crystal; symmetry; system; method; remark; result
ScCoBi7 intermetallic; P3; -; r²SCAN+rVV10; -; "ρ_calc 9.35 g/cc; decomposition energy (negative if stable) 83 meV atom⁻¹; cohesive energy Ec 3.11 eV atom⁻¹; DOS(EF) 0.30 per eV per atom"
ruthenium telluride Ru3Te5; Cmc21; -; r²SCAN+rVV10; -; formation enthalpy -0.34 eV atom⁻¹
nickel beryllide(221) surface; P213; NM calculation; DFT-r2SCAN; -; E_surf 2.49 J/m2
iron rhenium fluoride FeReF7; P1; -; r²SCAN+U+rVV10; -; theoretical energy gap 1.57 eV
CaCuF6OV; Ima2; -; DFT-r2SCAN; -; volume per atom 14.3 Å^3/atom
AgNa2O4Si; P4/nmm; -; DFT-r2SCAN; -; magnetic moment per atom 0.00 μB per atom
tungsten molybdenum nitride WMo2N6; Cmcm; -; r²SCAN+rVV10; -; volume per atom 9.4 Å^3/atom
MnFeIn2O6; Pc; -; DFT-r2SCAN; -; "maximum local magnetic moment 3.75 μ_B; volume magnetization μ0M 0.00 T; energy of the lowest non-ferromagnetic order relative to the ferromagnetic state -134 meV per magnetic atom"
potassium thallium bismuth fluoride KTlBiF6; P21/c; -; DFT-r2SCAN; -; formation enthalpy -2.51 eV atom⁻¹
manganese cobalt carbide Mn4Co4C; I4/mmm; -; DFT-r2SCAN; -; "modulus of elasticity in shear 107 GPa; Young's modulus E 271 GPa"
As2CCa5; C2/m; -; DFT-r2SCAN; the magnetic order is undecided; "maximum local magnetic moment 0.06 μ_B; volume magnetization μ0M 0.01 T; abs(P(EF)) 22 %"
scandium chromium arsenide ScCr3As3; P63/mmc; -; r²SCAN+rVV10; the magnetic order is undecided; "maximum local magnetic moment 3.16 μ_B; volume magnetization μ0M 0.33 T; abs(P(EF)) 41 %"
Ti2MnCo intermetallic; Fm-3m; (110) face; DFT-r2SCAN; -; E_surf 2.28 J/m2
gallium niobium oxide Ga2NbO5; Cc; -; DFT-r2SCAN; -; volume per atom 11.8 Å^3/atom
B2C3Mg; C2/c; -; DFT-r2SCAN; -; volume per atom 9.7 Å^3/atom
barium calcium ruthenium antimonide Ba2CaRuSb3; P1; -; DFT-r2SCAN; -; "ρ_calc 5.62 g/cc; decomposition energy (negative if stable) 80 meV atom⁻¹; cohesive energy Ec 3.82 eV atom⁻¹; DOS(EF) 0.21 per eV per atom"